First-principles data

DFT (LDA) gives Cd2ZnS3 (P63mc) a calculated electronic band gap of 1.0 eV.

MGGAC predicts that monoclinic Hf1 Lu3 Pd4 (Cm) (under uniaxial strain of +1.6% in the [001] direction) has a DOS within ~0.2 eV of E$_F$ of 0.568 states/eV per atom.

DFT-PBEsol predicts that rhombohedral C3 N1 Ta6 (R3) has a compression modulus of 304 GPa.

DFT-PBEsol gives rhombohedral Ag1 Al3 Ti2 (R-3m) a formation energy per atom of -0.3 eV/atom.

r2SCAN+D3(BJ) predicts that rhombohedral S5 Se1 Sn3 (R3) has a harmonic average of the effective mass of holes over crystal directions of 1.049 m_0.

DFT-HSE06 gives SrTeF6 (C2/m) a volume of 23 Å³ per atom.

DFT-r2SCAN predicts that NaRuF6 (P312) (remark: without LO-TO splitting) has a highest-frequency Γ mode without LO–TO splitting of 658 cm-1.

DFT-PBEsol gives tetragonal Na1 P1 Pt1 S4 (I4/mcm) (external pressure of 1 GPa) a calculated E$_g$^dir of 1.608 eV.

DFT-PBEsol gives rhombohedral C6 Hf1 Si5 (R3) (ε$_{biax}$ = -3% in the (0001) plane) a lowest zone-center optical phonon frequency (negative if imaginary) of 131.3 cm-1, a ⟨ε$_∞$⟩ of 8.812, an isotropically averaged refractive index n(λ → ∞) of 2.969 and a linear birefringence (e-ray index minus o-ray index) of 0.076.

SevenNet-0 (machine-learned potential) predicts that orthorhombic Ag1 Al1 Mo1 Ti1 (Pmmm) (remark: doubtful: it relaxed to a cell whose proportions differ from the given one's by over 8%) has a compression modulus of 128 GPa.

DFT-r2SCAN gives Cs3RbAu2P2 (Pm) a volume of 34 Å³ per atom.

HSEsol gives tetragonal Cd1 Mg1 Te2 (P4/mmm) a lowest zone-center optical phonon frequency (negative if imaginary) of 29.87 cm-1.